First-principles data

* Al (space group Fm-3m), Nb_Al at the (111) intrinsic stacking fault: r²SCAN (VASP) (remark: this method missed its lab check; the reference site may not be converged; no larger than its uncertainty) change in the fault energy per 1% of sites (estimated for a dilute random solution) -8.4 mJ/m²
* Cu (space group Fm-3m), silver on a copper site at a coherent twin boundary (CTB) on (111): r²SCAN (remark: this method missed its lab check) change in the fault energy per 1% of sites (estimated for a dilute random solution) -0.1 mJ/m²